Computed values

r²SCAN run on Ni3AsS (Pmc21) finished: volume-normalized absorption cross section of a small nanosphere in water (400–700 nm) = 19 μm²/μm³, volume-normalized absorption cross section of a small nanosphere in water (700–1350 nm) = 5.3 μm²/μm³
r²SCAN run on Rb2NaC2O6 (R-3m) finished: volume-normalized absorption cross section of a small nanosphere in water (400–700 nm) = 3.5 μm²/μm³, volume-normalized absorption cross section of a small nanosphere in water (700–1350 nm) = 3.8 μm²/μm³
r²SCAN run on NiHf3 (Pm-3n) finished: volume-normalized absorption cross section of a small nanosphere in water (400–700 nm) = 14 μm²/μm³, volume-normalized absorption cross section of a small nanosphere in water (700–1350 nm) = 4.3 μm²/μm³
r²SCAN run on RhBaAs2 (Cmcm) finished: volume-normalized absorption cross section of a small nanosphere in water (400–700 nm) = 21 μm²/μm³, volume-normalized absorption cross section of a small nanosphere in water (700–1350 nm) = 9.3 μm²/μm³
r²SCAN run on PdNi2Ti (P4/mmm) finished: volume-normalized absorption cross section of a small nanosphere in water (400–700 nm) = 7.0 μm²/μm³, volume-normalized absorption cross section of a small nanosphere in water (700–1350 nm) = 1.5 μm²/μm³
r²SCAN run on Ir6CrW (P4/mmm) finished: volume-normalized absorption cross section of a small nanosphere in water (400–700 nm) = 7.0 μm²/μm³, volume-normalized absorption cross section of a small nanosphere in water (700–1350 nm) = 3.6 μm²/μm³
r²SCAN run on ZnNi3Ca3 (Cmcm) finished: volume-normalized absorption cross section of a small nanosphere in water (400–700 nm) = 21 μm²/μm³, volume-normalized absorption cross section of a small nanosphere in water (700–1350 nm) = 6.8 μm²/μm³
r²SCAN run on HfCuAg (P4/nmm) finished: volume-normalized absorption cross section of a small nanosphere in water (400–700 nm) = 15 μm²/μm³, volume-normalized absorption cross section of a small nanosphere in water (700–1350 nm) = 5.2 μm²/μm³
r²SCAN run on La2ZnAs4 (I-4m2) finished: volume-normalized absorption cross section of a small nanosphere in water (400–700 nm) = 13 μm²/μm³, volume-normalized absorption cross section of a small nanosphere in water (700–1350 nm) = 8.4 μm²/μm³
r²SCAN run on FeTiAs (P4/nmm) finished: volume-normalized absorption cross section of a small nanosphere in water (400–700 nm) = 17 μm²/μm³, volume-normalized absorption cross section of a small nanosphere in water (700–1350 nm) = 3.8 μm²/μm³
r²SCAN run on TaY5N6 (C2/m) finished: volume-normalized absorption cross section of a small nanosphere in water (400–700 nm) = 11 μm²/μm³, volume-normalized absorption cross section of a small nanosphere in water (700–1350 nm) = 32 μm²/μm³
r²SCAN run on Au6NiMg (P4/mmm) finished: volume-normalized absorption cross section of a small nanosphere in water (400–700 nm) = 24 μm²/μm³, volume-normalized absorption cross section of a small nanosphere in water (700–1350 nm) = 3.3 μm²/μm³